Simulation summary

Q: What does r²SCAN give for an O atom (bonded to 1 In and 2 Ga; 1.72 Å from the defect) at interstitial H (charge -1; as a hydroxyl; nearest metals Ga at 2.5 Å, In at 2.6 Å, Ga at 2.8 Å, In at 2.9 Å and Ga at 2.9 Å) in amorphous InGaO_x (In/Ga = 1/2) (remark: such values missed their lab check; a learned potential made the glass; metals trap two of the electrons, and in HSE06 such forms are almost never as stable as charge +1; includes a lasting rearrangement of the glass; the sign means little, as η is near 1)?
A: The ¹⁷O quadrupole coupling constant (C_Q) is -4.06 MHz and the electric field gradient asymmetry parameter is 0.92.

Task: estimate the r²SCAN+rVV10 result for the etch step (*Ge)2GeCl2 → the surface without it + GeCl2(g) (GeCl2 leaving; once the site has reacted with 1 HCl) on hydrogen-passivated Ge(100)-2×1 surface with one hydrogen atom on each dimer atom (simulation box with 1.28 nm² in-plane area) (remark: the saddle may be that of another motion; so low a frequency is only rough).
Answer: lower limit for the imaginary reaction-coordinate frequency of the activated complex 22 cm-1

Q: What does r²SCAN ΔSCF on r²SCAN+rVV10 geometries give for a C atom (bonded to H and 2 C, and to Zn of the surface) of intact adsorbed acetylacetone (enol) on hydroxyl-covered wurtzite-type ZnO(0001) bearing 5.6 bridge-bonded OH groups per square nanometer (areal coverage of 0.92 per square nanometer) (remark: the slab has an unscreened polarization field; the slab's own field lowers the top's lines by roughly 0.2 eV against the substrate's; at best metastable, as a reacted form is lower; a bond of the surface opens)?
A: The C 1s binding energy (referenced to the vacuum level of the adsorbate-free surface, calibrated to one measured line) is 287.24 eV.

Task: estimate the harmonic transition-state theory on r²SCAN+rVV10//rev-vdW-DF2 result for the reaction CH₃OH* → CH₃* + OH* on Ir(211) precovered with 1.6 (Cp) per nm² (slab area 1.82 × 10⁻¹⁴ cm² per cell) (remark: the same calculation in rev-vdW-DF2 missed its lab check on clean surfaces' barriers).
Answer: log10 kf(200 °C) in s⁻¹ -3.0, log10 kf(300 °C) in s⁻¹ -0.2, log10 kf(400 °C) in s⁻¹ 1.7, log10 kb (s⁻¹ per site, unit coverages) at 300 °C -12.2 and common logarithm of the reaction probability per surface collision from the gas phase at 300 °C, layer blocking not included -8.6

Q: What does HSE06 on r²SCAN geometries give for an O atom (bonded to 4 Zn at 1.86 to 2.06 Å) in amorphous InZnO_x (In/Zn = 1/5) (pristine, quenched model 5) (remark: such values missed their lab check; a learned potential made the glass; the sign means little, as η is near 1)?
A: The ¹⁷O quadrupole coupling constant (C_Q) is -1.89 MHz.

Q: What does LAK on r²SCAN geometries give for the O atom (of those within 4 Å) whose 1s level changes most at interstitial H (charge -1) in amorphous phase of In-Ga-Zn-O with 1:1:2 cation stoichiometry (remark: such values missed their lab check; a learned potential made the glass; some sites include a lasting rearrangement of the glass; most sites probably have a lower form)?
A: The mean magnitude of the ¹⁷O quadrupolar coupling constant C_Q over 33 sites is 3.28 MHz, the min abs(C_Q) of ¹⁷O over 33 sites is 1.09 MHz, the largest absolute ¹⁷O NQCC (C_Q) of 33 oxygen sites is 5.21 MHz, the standard deviation (1σ) of the magnitude of the ¹⁷O quadrupolar coupling constant C_Q over 33 sites is 1.19 MHz, the mean absolute ¹⁷O NQCC (C_Q) for the 4 sites with a first coordination shell of 2 In and 1 Ga is 3.99 MHz and the magnitude of the ¹⁷O quadrupole coupling constant C_Q (e²qQ/h), mean of 3 sites bonded to 2 In, 1 Ga and 1 Zn is 2.16 MHz.

Q: What does r²SCAN give for the Li–Ge complex (Liᵢ–Ge_Si) in α-quartz SiO₂ in No. 154 (most stable configuration of each charge state) (remark: not checked against measurements)?
A: The ΔV_rel (q = +1, EF = EV) is 7.0 Å3, the relaxation volume in charge state +1 with the Fermi level at the conduction band minimum is 21.9 Å3, the biaxial strain coefficient of the formation energy ((001) plane, tensile strain positive) in charge state +1, Fermi energy at the valence-band maximum is -34 meV/%, the strain sensitivity of the defect formation energy under [100] uniaxial tensile stress, signed minimum over orientations (q = +1, Fermi level at VBM) is -23 meV/% and the maximum strain derivative of the defect formation energy over orientations, uniaxial tension along [100], charge state +1, Fermi level at the VBM is -3 meV/%.

Task: estimate the binary-encounter-Bethe (BEB) theory on G0W0 levels//ωB97X-D3(BJ) result for gaseous CoBr3 (name: cobalt tribromide) (remark: not checked against measurements).
Answer: Maxwell-averaged electron ionisation rate coefficient ⟨σv⟩ at Te = 2 eV 4.2e-16 m³/s, Maxwell-averaged electron ionisation rate coefficient ⟨σv⟩ at Te = 3 eV 3.7e-15 m³/s, Maxwell-averaged electron ionisation rate coefficient ⟨σv⟩ at Te = 5 eV 2.4e-14 m³/s and Maxwell-averaged electron ionisation rate coefficient ⟨σv⟩ at Te = 10 eV 1.2e-13 m³/s